Calculated properties

RPBE predicts that Al$_3$P$_2$As(100) surface in Pmn2$_1$, #31 (7.9 Å thick layer) has an E$_{vac}$ − E$_{CBM}$ of 4.20 eV.

AM05 predicts that MgCd$_2$HgSe$_4$(010) surface in Cm, #8 (8.6 Å thick layer) has an E$_{vac}$ − E$_{CBM}$ of 4.26 eV.

PBE+D3 predicts that cubic zinc telluride(110) surface (13.1 Å thick layer) has an E$_{vac}$ − E$_{CBM}$ of 3.50 eV. When ZnTe (F-43m) is measured, the electron affinity is 3.5 eV (300 K).

rev-vdW-DF2 gives an ultrathin sheet of FePTe$_3$ in C2/m, #12 (layer number N = 1) an E$_{vac}$ − E$_{CBM}$ of 4.88 eV.

LDA gives cesium lead tribromide(100) surface in I4/mcm, #140 (4.2 Å thick layer) an E$_{vac}$ − E$_{CBM}$ of 4.38 eV.

vdW-DF-cx predicts that zinc-blende gallium(III) nitride(110) surface (6.4 Å thick layer) has an E$_{vac}$ − E$_{CBM}$ of 4.41 eV. As measured, GaN (P63mc) has an electron affinity of 4.11 eV (n-type).

rev-vdW-DF2 gives the (100) surface of SrAgSF in P4/nmm (4.0 Å film) an E$_{vac}$ − E$_{CBM}$ of 3.69 eV.

HSE06@PBE gives a neutral S-on-Mo antisite in a sheet of MoS2 (36-atom cell) an E$_{vac}$ − E$_{CBM}$ of 4.78 eV.